Calculated properties

| Formula | Symmetry | Theory | Magnetic moment [μB per atom] |
|---|---|---|---|
| hexagonal PtPd$_{5}$ | P$\bar{6}$m2 | r²SCAN | 0.4 |
| monoclinic NpMg$_{2}$K$_{3}$S$_{6}$ | C2/m | r²SCAN | 0.0 |
| CaCo3Ge2 | P6/mmm | r²SCAN | 0.0 |
| monoclinic CoFe$_{3}$As$_{4}$ | Pm | r²SCAN | 0.0 |
| rhombohedral Mn$_{3}$Te$_{8}$ | R$\bar{3}$ | r²SCAN+rVV10 | 1.2 |
| GdPd2Cd | P63/mmc | r²SCAN | 1.8 |
| orthorhombic Tc$_{2}$CsF$_{11}$ | Ibam | r²SCAN | 0.0 |
| monoclinic Ru$_{3}$Ca$_{2}$O$_{8}$ | C2/m | r²SCAN | 0.0 |